Q: What does PET-OMat-S (machine-learned potential) give for tetragonal Al₂SiTe (I4̄2d)?
A: The minimum optical phonon frequency ω_min at the Γ point (imaginary modes negative) is 72.34 cm⁻¹.

Task: estimate the DFT-PBEsol result for tetragonal Co₄Zn (I4/m) (at 8 GPa).
Answer: minimum optical phonon frequency ω_min at the Γ point (imaginary modes negative) 192.1 cm⁻¹

Q: What does hybrid DFT (HSE06) give for cubic PdSi₂ (Fm3̄m) (keeping the NiSi₂ lattice)?
A: The minimum optical phonon frequency ω_min at the Γ point (imaginary modes negative) is 368.0 cm⁻¹.

Task: estimate the DFT-PBEsol result for monoclinic Ga₃BN₂As₂ (Cm).
Answer: minimum optical phonon frequency ω_min at the Γ point (imaginary modes negative) 78.28 cm⁻¹

Q: What does DFT-PBEsol give for MgZn4Se2Te3 (R3m) (-2% uniaxial strain along [1-100])?
A: The minimum optical phonon frequency ω_min at the Γ point (imaginary modes negative) is 25.10 cm⁻¹.

Q: What does DFT-PBEsol give for rhombohedral RaB₂H₆ (R3m)?
A: The minimum optical phonon frequency ω_min at the Γ point (imaginary modes negative) is 111.8 cm⁻¹, the mean electronic dielectric constant ε_∞ is 3.412, the n_∞ (orientational average) is 1.847 and the linear birefringence (e-ray index minus o-ray index) is -0.017.

Q: What does hybrid DFT (HSE06) give for cubic MnCo₂Sn (Fm3̄m) ((001)-plane biaxial strain: +3%, cell clamped out of plane) (remark: doubtful)?
A: The minimum optical phonon frequency ω_min at the Γ point (imaginary modes negative) is 141.8 cm⁻¹.

Q: What does DFT-PBEsol give for ScCuCoGa (F-43m)?
A: The minimum optical phonon frequency ω_min at the Γ point (imaginary modes negative) is 125.9 cm⁻¹, the λ_e-ph is 0.502 and the average distance an electron travels between collisions at 300 K is 3.401 nm.

Task: estimate the DFT-PBEsol result for rhombohedral VSiC₂ (R3m).
Answer: minimum optical phonon frequency ω_min at the Γ point (imaginary modes negative) 167.7 cm⁻¹

Task: estimate the PET-OMat-S (machine-learned potential) result for monoclinic Ag₂ZnSiS₂Te₂ (C2).
Answer: minimum optical phonon frequency ω_min at the Γ point (imaginary modes negative) 38.46 cm⁻¹

Task: estimate the PET-MAD-S 1.6 (machine-learned potential) result for orthorhombic RhPtZnCd (Pmmm).
Answer: minimum optical phonon frequency ω_min at the Γ point (imaginary modes negative) 56.42 cm⁻¹

Q: What does DFT (r2SCAN) give for monoclinic Hg₄SSe₃ (Cm) (keeping the Cd₄SSe₃ lattice)?
A: The minimum optical phonon frequency ω_min at the Γ point (imaginary modes negative) is 11.94 cm⁻¹.

Task: estimate the SevenNet-0 (machine-learned potential) result for monoclinic TaNbMo₂ (C2/m).
Answer: minimum optical phonon frequency ω_min at the Γ point (imaginary modes negative) 71.96 cm⁻¹

Task: estimate the hybrid DFT (HSE06) result for Cd2SnO4 (Pbam) (+1.2% shear strain between [001] and [010]).
Answer: minimum optical phonon frequency ω_min at the Γ point (imaginary modes negative) 76.77 cm⁻¹

Task: estimate the PET-MAD-S 1.6 (machine-learned potential) result for rhombohedral Ba₂RhCu₂ (R3̄m).
Answer: minimum optical phonon frequency ω_min at the Γ point (imaginary modes negative) 33.04 cm⁻¹

Task: estimate the DFT (r2SCAN) result for orthorhombic CsMgAgS₂ (Cmme) (-1.5% (010) biaxial strain).
Answer: minimum optical phonon frequency ω_min at the Γ point (imaginary modes negative) 32.17 cm⁻¹